DFT results

At the DFT-r2SCAN level, a substitutional Pt atom (Pt_Ge) in α-Ge (net spin 0 μB at charge 0 and 1 μB at charge -1) (remark: the spin is unsure; such values missed their lab check) shows a relaxation energy (charge 0, from the geometry of charge -1) of 0.05 eV, a Huang Rhys factor (charge 0, from the geometry of charge -1) of 6.0, an effective phonon energy (charge 0, along the 0/-1 configuration coordinate) of 8 meV, a relaxation energy (charge -1, from the geometry of charge 0) of 0.04 eV, a Huang Rhys factor (charge -1, from the geometry of charge 0) of 6.4 and an effective phonon energy (charge -1, along the 0/-1 configuration coordinate) of 6 meV.
According to DFT-r2SCAN, interstitial H in amorphous In-Ga oxide (In:Ga = 2:1) (charge -1, as a hydroxyl whose O is bonded to Ga at 1.92 Å, In at 2.11 Å, with the next O 2.19 Å from H) (remark: a learned potential made the glass; this method's wavenumbers just missed their lab check) has a harmonic O-H stretch wavenumber of 3686 cm-1, a O-H bond length of 0.967 Å and a Bader charge of H of 0.57 e.